According to LAK on r²SCAN geometries, an In atom (with a share of the trapped electrons; neighbours O at 2.14, 2.16, 2.19, 2.22 and 2.29 Å; nearest metal In at 2.86 Å; 2.12 Å from the defect) at an O vacancy (charge 0; the missing O was bonded to 4 In; nearest metals In at 1.9 Å, In at 2.1 Å, In at 2.3 Å, In at 2.8 Å and In at 3.9 Å) in amorphous In2O3 (remark: such values missed their lab check, which had only other elements; a learned potential made the glass; the structure isn't a minimum in HSE06; it may ionize in a larger cell) has a C_Q (e²qQ/h) of ¹¹⁵In of -140 MHz and an electric field gradient asymmetry parameter of 0.40. According to r2SCAN, an In atom (bonded to 4 O; to 5 O without the defect; 2.41 Å from the defect) at an O vacancy (charge +2; the missing O was bonded to 2 In and 2 Zn; nearest metals Zn at 2.3 Å, In at 2.4 Å, In at 2.4 Å, Zn at 2.7 Å and In at 3.8 Å) in non-crystalline In-Zn oxide of metal composition In:Zn = 5:1 (remark: such values missed their lab check, which had only other elements; a learned potential made the glass) has a C_Q (e²qQ/h) of ¹¹⁵In of 163 MHz and an electric field gradient asymmetry parameter of 0.44. At the LAK on r²SCAN geometries level, an In atom (bonded to 4 O and 1 H; to 5 O without the defect; 1.83 Å from the defect) at interstitial H (charge -1; as H on metal; nearest metals Zn at 1.6 Å, In at 1.8 Å, Zn at 2.3 Å, Zn at 3.3 Å and In at 3.4 Å) in non-crystalline In-Zn oxide of metal composition In:Zn = 1:2 (remark: such values missed their lab check, which had only other elements; a learned potential made the glass; usually not the lowest form at this charge) shows a C_Q (e²qQ/h) of ¹¹⁵In of -196 MHz. According to HSE06 on r²SCAN geometries, an In atom (bonded to 5 O; 3.93 Å from the defect) at interstitial H (charge +1; as a hydroxyl; nearest metals In at 2.5 Å, In at 2.7 Å, In at 2.7 Å, In at 2.8 Å and In at 2.9 Å) in amorphous In-Ga oxide (In:Ga = 2:1) (remark: such values missed their lab check, which had only other elements; a learned potential made the glass; the sign means little, as η is near 1) has a C_Q (e²qQ/h) of ¹¹⁵In of 169 MHz. At the HSE06 on r²SCAN geometries level, an In atom (bonded to 5 O; 3.41 Å from the defect) at an O vacancy (charge +2; the missing O was bonded to 1 In, 1 Ga and 1 Zn; nearest metals Zn at 1.8 Å, Ga at 2.0 Å, In at 2.6 Å, In at 3.3 Å and In at 3.4 Å) in amorphous mixed oxide of indium, gallium and zinc in the atomic proportions 3:1:2 (remark: such values missed their lab check, which had only other elements; a learned potential made the glass; the structure isn't a minimum in HSE06) shows a C_Q (e²qQ/h) of ¹¹⁵In of -174 MHz. According to HSE06 on r²SCAN geometries, an In atom (bonded to 5 O; 3.34 Å from the defect) at an O vacancy with one H 3.1 Å away (charge -1; as H on metal; the missing O was bonded to 4 In; the metals nearest to the vacant site are In at 1.7 Å, In at 1.9 Å, In at 2.2 Å, In at 3.1 Å and In at 3.7 Å) in amorphous In-Ga-Zn oxide (In:Ga:Zn = 10:1:1) (remark: such values missed their lab check, which had only other elements; a learned potential made the glass; it may ionize in a larger cell; metals trap two of the electrons, and in HSE06 such forms are almost never as stable as charge +1) has a C_Q (e²qQ/h) of ¹¹⁵In of -226 MHz. According to LAK on r²SCAN geometries, an In atom (bonded to 5 O; 2.90 Å from the defect) at an O vacancy (charge +2; the missing O was bonded to 1 Ga and 2 Zn; nearest metals Zn at 2.1 Å, Ga at 2.1 Å, Zn at 2.9 Å, In at 2.9 Å and Ga at 3.1 Å) in a-InGaZnO4 (cooling rate 3 K/ps) (remark: such values missed their lab check, which had only other elements; a learned potential made the glass; includes a lasting rearrangement of the glass) has a C_Q (e²qQ/h) of ¹¹⁵In of 168 MHz. At the HSE06 on r²SCAN geometries level, an In atom (neighbours O at 2.05, 2.15, 2.33, 2.40 and 2.52 Å; H at 1.77 Å; nearest metal Zn at 3.18 Å; 1.77 Å from the defect) at an O vacancy holding one H (charge -1; as H on metal; the missing O was bonded to 2 In, 1 Ga and 1 Zn; nearest metals Zn at 2.0 Å, In at 2.2 Å, In at 2.3 Å, Ga at 2.5 Å and Ga at 3.3 Å) in amorphous mixed oxide of indium, gallium and zinc in the atomic proportions 4:1:1 (remark: such values missed their lab check, which had only other elements; a learned potential made the glass; it may ionize in a larger cell; metals trap two of the electrons, and in HSE06 such forms are almost never as stable as charge +1) shows a C_Q (e²qQ/h) of ¹¹⁵In of -475 MHz and an electric field gradient asymmetry parameter of 0.36.